DFT results

GGA-PBEsol run on Ni3Cu7 (space group C2/m, No. 12), (100) facet, 12.4 Å film finished: mean density of states in a window of roughly ±0.2 eV centred on EF = 0.701 states/eV per atom
PET-OMat-S (machine-learned potential) run on VAsTe (space group Immm, No. 71) finished: volume = 19 Å³ per atom
AM05 run on TaPtSSe3 (space group P3m1, No. 156), neutral H in an interstitial position (H_i), 24-atom cell finished: mean density of states in a window of roughly ±0.4 eV centred on EF = 0.380 states/eV per atom
r2SCAN meta-GGA run on HgAsP, (11-20)-oriented film, about 9 Å thick (on the ordered crystal's own axes), with Sb for the outermost P finished: calculated Eg^dir = 0.343 eV
GGA-PBEsol run on Cs2NiBrCl5 (space group I4mm, No. 107) finished: photon energy at which the absorption coefficient reaches 10 μm⁻¹ = 1.167 eV, optical reflectance for 589 nm light = 5.681 %, index of refraction at 589 nm = 1.426, index of refraction at 193 nm = 2.052, optical extinction coefficient at a wavelength of 193 nm = 0.086
GGA-PBEsol run on HfN (hafnium mononitride), (11-20)-oriented film, about 8 Å thick, with Zr for the outermost Hf finished: calculated energy band gap = 0.0 eV
rMS-RPBEl run on AgGaAl5 (space group P4/mmm, No. 123), neutral Ag vacancy defect (Vac_Ag), 28-atom cell finished: mean density of states in a window of roughly ±0.4 eV centred on EF = 0.417 states/eV per atom
r2SCAN meta-GGA run on Y2AlCo2Ir (space group C2/m) finished: optical reflectance for 589 nm light = 55.80 %, index of refraction at 589 nm = 3.059, optical extinction coefficient at a wavelength of 589 nm = 3.348, index of refraction at 193 nm = 1.308, optical extinction coefficient at a wavelength of 193 nm = 1.716
HISS run on YScIr (space group Pnma), (001) surface, 12.8 Å film finished: calculated energy band gap = 0.0 eV
PBEsol+DMFT run on NbW3 (space group Fm-3m, No. 225), (110) facet, 4.5 Å film finished: maximum PM-phase persistent d-shell moment = 0.093 μB, largest equal-time local magnetic moment of any d shell = 1.725 μB, mass enhancement m*/m = 1.028
GGA-PBEsol run on YMn2B2 (space group I4/mmm), Ga substituting for B, 1 in 10 finished: substitution energy E_sub = 1.1 eV
r2SCAN meta-GGA run on ZrAsS (space group C2/m, No. 12), neutral S vacancy defect (Vac_S), 30-atom cell, from the pure elements finished: formation enthalpy = 3.2 eV
GGA-PBEsol run on SrMnSi (space group P4/nmm, No. 129) finished: polycrystalline shear wave velocity = 2.478 km s⁻¹, ΘD (elastic) = 286.3 K
r2SCAN meta-GGA run on ThIrBi (space group F-43m, No. 216), (110) facet, 7.2 Å film finished: average nearest-neighbor distance ⟨dNN⟩ = 2.847 Å, slab thickness d between the centres of the outermost atoms = 5.170 Å, closest atom–atom distance = 2.706 Å
HSE06 hybrid DFT run on LaPtSiGe (space group Amm2, No. 38) finished: calculated energy band gap = 0.0 eV
rMS-RPBEl run on Zr2HfMoC4 (space group P2/m) finished: mean density of states in a window of roughly ±0.4 eV centred on EF = 0.343 states/eV per atom